Simulation summary

Q: What does PET-OMAD-S (machine-learned potential) give for ScInGaAlAs4 [No. 6] (pressure: 2 GPa)?
A: The volume is 24.6 Å³ per atom.

Q: What does v2-sregTM give for HfZrTaSe6 [No. 156]?
A: The density of states within about 0.2 eV of the Fermi level is 0.320 states/eV per atom.

Task: estimate the r²SCAN result for CoTi2O4 [No. 227] (remark: doubtful).
Answer: formation energy -2.66 eV per atom

Q: What does LDA give for C4H12Br4FeP [F-43m] (at 0.5 GPa)?
A: The magnetic moment is 0.23 μB per atom.

Q: What does rVV10 give for C6Cl2N2S4 [No. 14]?
A: The electron effective mass is 1.41 electron masses.

Task: estimate the MACE-MPA-0 (machine-learned potential) result for Tl6AlGaPtO8 [F-43m].
Answer: formation energy -1.22 eV per atom

Q: What does EAM (force field) give for TiMo8 [No. 139]?
A: The bulk modulus is 239 GPa.

Q: What does vdW-DF2 give for Al2Ga2SnO8 [No. 12] (remark: doubtful: it includes the strain energy of another functional's geometry)?
A: The formation energy is -2.44 eV per atom.

Q: What does r2SCAN+D3(BJ) give for Au2GeSe3 [No. 36] (biaxially strained by -0.75% in the (100) plane)?
A: The calculated smallest direct gap is 1.319 eV.

Q: What does vdW-DF-C09 give for Ge3Sb2Se3Te3 [No. 160]?
A: The density of states within about 0.4 eV of the Fermi level is 0.218 states/eV per atom.

Task: estimate the HSE06 result for BeHgPbSe4 [No. 82].
Answer: formation energy -0.38 eV per atom

Task: estimate the PBEsol result for La2Mn3ZnSi4 [No. 115] (in the ferromagnetic phase).
Answer: lattice constant a 4.037 Å, lattice constant c 10.42 Å, density 6.064 g/cm³ and mean distance to the nearest neighbour 2.556 Å